Calculated properties

| compound | system | method | remark | result |
|---|---|---|---|---|
| vacancy on the P site near the interface of Al2O3 and In-terminated InP (001) | 7.9 Å into the InP from interface 2, the lower cation-terminated (001) face of InP against Al2O3, at a site bonded to 4 In | DFT (r2SCAN) | one site in one model; a metastable level in HSE06; the same calculation in HSE06 missed its lab check | trap energy E_T − E_V for the +3/+2 transition, with respect to the InP valence band 0.18 eV; trap energy E_T − E_V for the +1/0 transition, with respect to the InP valence band 0.82 eV; trap energy E_T − E_V for the 0/-1 transition, with respect to the InP valence band 0.64 eV |
| interstitial H near the interface of HfO2 on In-terminated InP(001) | 4.3 Å into the amorphous HfO2 from interface 1, the upper cation-terminated (001) face of InP against HfO2, bonded to 1 O at charge +1, bonded to 3 Hf at charge -1 | TASK | one site in one model; one charge is only metastable; includes a wider rearrangement of the stack; its depth differs with its charge; the same calculation in HSE06 missed its lab check | trap energy E_T − E_V for the +1/-1 transition, with respect to the InP valence band 1.89 eV |